DFT results

According to r2SCAN+rVV10, the reaction HfCp(NMe2)3 → Hf(C5H5)(NMe2)2* + NMe2* (HfCp(NMe2)3 = (cyclopentadienyl)tris(dimethylamido)hafnium) at a full inhibitor layer of butanethiol (bound by BuSH → C4H9S* + ½ H2; 5.7 per nm²) on Ru (0001), bare (lateral cell area: 1.57 nm²) (remark: not checked against measurements; a surface atom is drawn up, over an unknown barrier; from a constrained structure, not a true saddle; the inhibitors move aside, over an unknown barrier) has an E_TS relative to the separated reactants of 7.50 eV, an activation barrier relative to the adsorbed state of 8.20 eV and a shift of the transition-state energy by the inhibitor, inhibited less uninhibited surface, each at its best site of 9.99 eV.
According to r2SCAN+rVV10, the reaction [C3H4F3S]* + MoCl5 → Cl* + [C3H4F3S]MoCl4 at a full inhibitor layer of CF3C2H4SH (bound by CF3C2H4SH + OH* → C3H4SF3* + H2O; 2.7 per nm²), less one molecule per cell, on amorphous Al₂O₃ with 7.2 OH/nm² (lateral cell area: 1.11 nm²) (remark: not checked against measurements; from a constrained structure, not a true saddle; one patch of a glass that a learned potential made; the products lie above the transition state; the slab has a lower form) has an E_TS relative to the separated reactants of -1.38 eV.
According to optB88-vdW//r2SCAN+rVV10, the reaction [C4H9S]* + Ru(chd)(CO)3 → [C4H9S]Ru(chd)(CO)2* + CO (Ru(chd)(CO)3 = tricarbonyl(1,3-cyclohexadiene)ruthenium) at a full inhibitor layer of butanethiol (bound by BuSH → C4H9S* + ½ H2; 5.6 per nm²) on clean (100) surface of TiN (lateral cell area: 1.78 nm²) (remark: not checked against measurements; from a constrained structure, not a true saddle; the reference layer relaxed to a lower form) has an E_TS relative to the separated reactants of 5.21 eV.
At the rev-vdW-DF2//r2SCAN+rVV10 level, the reaction [C6H13S]* + Hf(NMe2)4 → NMe2* + [C6H13S]Hf(NMe2)3 (Hf(NMe2)4 = tetrakis(dimethylamido)hafnium) at a full inhibitor layer of hexanethiol (bound by HexSH → C6H13S* + ½ H2; 6.1 per nm²), less one molecule per cell, on W (110), bare (lateral cell area: 1.48 nm²) (remark: not checked against measurements; from a constrained structure, not a true saddle; the reference layer relaxed to a lower form) shows an E_TS relative to the separated reactants of 6.34 eV and an activation barrier relative to the adsorbed state of 7.02 eV.
According to r2SCAN+rVV10, the reaction [C5H13O2Si]* + Ru(dmbd)(CO)3 → [C5H13O2Si]Ru(dmbd)(CO)2* + CO (Ru(dmbd)(CO)3 = tricarbonyl(2,3-dimethylbutadiene)ruthenium) at a full inhibitor layer of trimethoxy(propyl)silane (bound by Si(nPr)(OMe)3 + H* → SiC5H13O2* + CH4O; 2.8 per nm²) on amorphous SiO₂ with 4.1 OH/nm² (lateral cell area: 1.45 nm²) (remark: not checked against measurements; one patch of a glass that a learned potential made; the slab has a lower form) has an E_TS relative to the separated reactants of 1.38 eV, an activation barrier relative to the adsorbed state of 1.98 eV, an energy change of reaction from isolated reactants to adsorbed products of 1.34 eV and an overall reaction energy, separated reactants to separated products of 1.45 eV.
At the ωB97M-V//r2SCAN+rVV10 level, the reaction N-H* + Ru(tmm)(CO)3 → N-Ru(CO)3(tmm·H)* (Ru(tmm)(CO)3 = tricarbonyl(trimethylenemethane)ruthenium) at a full inhibitor layer of dichlorodimethylsilane (bound by SiMe2Cl2 + H* → SiC2H6Cl* + HCl; 2.6 per nm²), less one molecule per cell, on a-Si₃N₄ surface bearing 4.3 NH₂ groups and 4.3 NH groups per nm² (lateral cell area: 1.16 nm²) (remark: not checked against measurements; from a constrained structure, not a true saddle; its edge-sharing tetrahedra may be unusually reactive; one patch of a glass that a learned potential made; the slab has a lower form; the true top may be higher) shows an E_TS relative to the separated reactants of 0.76 eV, an activation barrier relative to the adsorbed state of 1.41 eV and a shift of the transition-state energy by the inhibitor, inhibited less uninhibited surface, each at its best site of 0.21 eV.
According to optB88-vdW//r2SCAN+rVV10, the reaction Hf(NMe2)4 → Hf(NMe2)3* + NMe2* (Hf(NMe2)4 = tetrakis(dimethylamido)hafnium) at a full inhibitor layer of methanesulfonic acid (bound by MeSO3H → CH3SO3* + ½ H2; 5.4 per nm²) on bare Cu(111) (1.48 nm² cell) (remark: not checked against measurements; a lower path may exist; the inhibitors move aside, over an unknown barrier; the reference layer relaxed to a lower form) has an E_TS relative to the separated reactants of 0.98 eV and an activation barrier relative to the adsorbed state of 1.81 eV.
At the r2SCAN+rVV10 level, the reaction O-H* + MoO2Cl2 → O-MoO2Cl* + HCl at a full inhibitor layer of trimethoxy(propyl)silane (bound by Si(nPr)(OMe)3 + H* → SiC5H13O2* + CH4O; 2.5 per nm²), less one molecule per cell, on amorphous HfO2 with 6.7 OH per nm² (1.19 nm² cell) (remark: not checked against measurements; an unconfirmed saddle; one patch of a glass that a learned potential made) shows an E_TS relative to the separated reactants of -0.70 eV, an activation barrier relative to the adsorbed state of 0.82 eV and a shift of the transition-state energy by the inhibitor, inhibited less uninhibited surface, each at its best site of 0.42 eV.
At the rev-vdW-DF2 on r2SCAN+rVV10 geometries level, the reaction Si-CH3 + H2O → Si-OH + CH4 of one molecule with one Si-CH3 bond in hydrogenated amorphous silicon carbonitride (SiCN:H) with 39% H (modelled as Si36N22C28H54) (at one 1.87 Å bond picked as typical, with the attacked Si bonded to 2 N and 2 C, and the leaving C to 3 H and 1 Si at angles of 110°, 111° and 113° to the bond) (remark: barely checked against measurements; the glass is a bond-switching model; probably about 0.2 eV too low, to judge by coupled cluster on molecules) shows a TS energy (relative to the isolated molecule and bare glass) of 1.79 eV and an activation energy relative to the molecule's lowest-energy state next to the bond of 2.38 eV.
At the r2SCAN+rVV10 level, the reaction MoO2Cl2 → MoO2Cl* + Cl* at a full inhibitor layer of (diethylamino)trimethylsilane (bound by SiMe3(NEt2) → C4H10N* + SiC3H9*; 1.3 per nm²) on Mo (110), bare (lateral cell area: 1.54 nm²) (remark: not checked against measurements; a lower path may exist; the inhibitors move aside, over an unknown barrier; the top may be a constrained point on the way into the layer) shows an E_TS relative to the separated reactants of -0.64 eV.
According to r2SCAN+rVV10, the reaction Si-CH3 + H2O → Si-OH + CH4 of one molecule with one Si-CH3 bond in methyl-terminated OSG (SiCOH) with Me/Si = 1.0 (Si₂₂C₂₂O₃₃H₆₆ cell) (one typical bond, r = 1.84 Å, θ(Si–C–X) = 111°/111°/111°, nearest neighbors of attacked Si: 3 O and 1 C, of leaving C: 3 H and 1 Si) (remark: barely checked against measurements; the glass is a bond-switching model; probably about 0.2 eV too low, to judge by coupled cluster on molecules) has a TS energy (relative to the isolated molecule and bare glass) of 1.77 eV and an activation energy relative to the molecule's lowest-energy state next to the bond of 2.35 eV.